{"formula": "adsorbed SiH2F2 on the Si-terminated (011) facet of IrSi (axes chosen so that b < a < c)", "xc": "RPBE//rev-vdW-DF2", "remark": "the same calculation in rev-vdW-DF2 missed its lab check; some starts fell apart, so it may be short-lived", "adsorption energy (negative if bound) [eV]": 0.12, "formation energy (against HF(g), SiH4(g) and H2(g)) [eV]": -2.10}
{"formula": "AlMe3 adsorbed on Ge(111), with one Cl on each top Ge atom", "case": "coverage 0.80 per nm², intact", "xc": "ωB97M-V//r2SCAN+rVV10", "remark": "not checked against measurements; counts from the monomer, though the vapour can be largely dimers", "adsorption energy (negative if bound) [eV]": -0.40}